Computed values

We ran r²SCAN on Al at the bcc Mo Σ5 (210)[001] symmetric tilt GB (1 solute atom per 0.89 nm²) (remark: this method missed its lab check) and found that its segregation energy from a substitutional site in bulk Mo (negative if bound) (most stable site) is -0.27 eV.
We ran r²SCAN on Nb at the coincidence interface of Mo(110) with TiN(001) (one solute atom per 0.84 nm², matched at 12:10 surface cells, rotated by 26.2°, TiN strained by -1.9% and -4.1%) (remark: not checked against measurements; an idealized interface, with no sites tried inside the TiN) and found that its segregation energy from a substitutional site in bulk Mo (negative if bound) (most stable site) is -0.23 eV.